When Al2BIr2La in P4/mmm, No. 123 is calculated with MACE-MPA-0 (machine-learned potential), the Voigt–Reuss–Hill shear modulus is 64.58 GPa, the polycrystalline Young's modulus (Hill) is 166.5 GPa, the elastic constant C11 is 300.1 GPa, the elastic constant C12 is 84.68 GPa, the elastic constant C13 is 72.69 GPa and the elastic constant C33 is 170.2 GPa.
We ran PET-OMAD-S (machine-learned potential) on Au3In4 in Cmmm (remark: doubtful: it relaxed to a cell whose proportions differ from the given one's by over 8%) and found that its Voigt–Reuss–Hill shear modulus is 8.95 GPa, its polycrystalline Young's modulus (Hill) is 25.60 GPa, its Poisson's ratio from the Hill-averaged bulk and shear moduli is 0.430, its longitudinal acoustic velocity (polycrystalline average) is 2.554 km s⁻¹, its transverse sound velocity vt of the polycrystalline aggregate is 0.895 km s⁻¹ and its Debye temperature from elastic wave velocities is 107.6 K.
When ordered Hg0.6Zn0.4Se in Imm2, No. 44 is calculated with DFT-PBEsol, the Voigt–Reuss–Hill shear modulus is 18.86 GPa, the polycrystalline Young's modulus (Hill) is 50.88 GPa, the Poisson's ratio from the Hill-averaged bulk and shear moduli is 0.349, the longitudinal acoustic velocity (polycrystalline average) is 3.361 km s⁻¹, the transverse sound velocity vt of the polycrystalline aggregate is 1.619 km s⁻¹ and the Debye temperature from elastic wave velocities is 182.9 K.
We ran SevenNet-l3i5+D3(BJ) (machine-learned potential) on CdGa2HfO6 in P-3m1 and found that its Voigt–Reuss–Hill shear modulus is 53.47 GPa, its polycrystalline Young's modulus (Hill) is 144.8 GPa, its elastic constant C11 is 213.3 GPa, its elastic constant C12 is 113.0 GPa, its elastic constant C13 is 148.6 GPa and its elastic constant C33 is 269.4 GPa.
We ran Stillinger-Weber (force field) on ZnCd2HgS3Se in Pm and found that its Voigt–Reuss–Hill shear modulus is 34.06 GPa, its polycrystalline Young's modulus (Hill) is 87.18 GPa, its ω_max(Γ) of the simulation cell is 418.1 cm-1, its energy relative to the composition-weighted average of Cd3HgS3Se and Zn3HgS3Se in their Pm forms is 10.54 meV per atom, its Poisson's ratio from the Hill-averaged bulk and shear moduli is 0.280 and its longitudinal acoustic velocity (polycrystalline average) is 4.427 km s⁻¹.
When ordered Ga2S2Te0.5Se0.5 in Imm2, No. 44 is calculated with PET-OMAD-S (machine-learned potential), the Voigt–Reuss–Hill shear modulus is 20.90 GPa, the polycrystalline Young's modulus (Hill) is 49.94 GPa, the ω_max(Γ) of the simulation cell is 376.5 cm-1, the energy relative to the composition-weighted average of Ga2S2Te and Ga2S2Se in their I41md forms is 0.583 meV per atom, the Poisson's ratio from the Hill-averaged bulk and shear moduli is 0.195 and the longitudinal acoustic velocity (polycrystalline average) is 3.665 km s⁻¹.
We ran PET-OMat-S (machine-learned potential) on HgCd3ZnTe5 in R3m and found that its Voigt–Reuss–Hill shear modulus is 14.50 GPa, its polycrystalline Young's modulus (Hill) is 38.21 GPa, its elastic constant C11 is 56.67 GPa, its elastic constant C12 is 24.64 GPa, its elastic constant C13 is 21.79 GPa and its elastic constant C33 is 65.18 GPa.
When Cd5Mg2Te7 in R3m, No. 160 is calculated with MACE-MPA-0+D3(BJ) (machine-learned potential), the Voigt–Reuss–Hill shear modulus is 10.87 GPa, the polycrystalline Young's modulus (Hill) is 29.82 GPa, the elastic constant C11 is 58.19 GPa, the elastic constant C12 is 31.46 GPa, the elastic constant C13 is 26.93 GPa and the elastic constant C33 is 60.73 GPa.
When CsRbSb2STe3 in P1 is calculated with PET-MAD-S 1.6 (machine-learned potential), the Voigt–Reuss–Hill shear modulus is 4.23 GPa, the polycrystalline Young's modulus (Hill) is 11.00 GPa, the ω_max(Γ) of the simulation cell is 331.7 cm-1, the energy relative to the composition-weighted average of Rb2Sb2STe3 and Cs2Sb2STe3 in their P1 forms is -2.357 meV per atom, the Poisson's ratio from the Hill-averaged bulk and shear moduli is 0.300 and the longitudinal acoustic velocity (polycrystalline average) is 1.863 km s⁻¹.
When Ge4SSe3 in R-3m is calculated with DFT-PBEsol, the Voigt–Reuss–Hill shear modulus is 50.39 GPa, the polycrystalline Young's modulus (Hill) is 121.1 GPa, the elastic constant C11 is 130.9 GPa, the elastic constant C12 is 27.15 GPa, the elastic constant C13 is 45.18 GPa and the elastic constant C33 is 111.3 GPa.
We ran SevenNet-l3i5 (machine-learned potential) on Hf2Ta3MoC6 in P-3m1 and found that its Voigt–Reuss–Hill shear modulus is 152.8 GPa, its polycrystalline Young's modulus (Hill) is 394.3 GPa, its elastic constant C11 is 497.8 GPa, its elastic constant C12 is 196.9 GPa, its elastic constant C13 is 237.4 GPa and its elastic constant C33 is 482.4 GPa.
When AuGaTi in F-43m, No. 216 is calculated with DFT-PBEsol, the Voigt–Reuss–Hill shear modulus is 50.08 GPa, the polycrystalline Young's modulus (Hill) is 133.5 GPa, the elastic constant C11 is 173.1 GPa, the elastic constant C12 is 112.9 GPa and the elastic constant C44 is 70.46 GPa.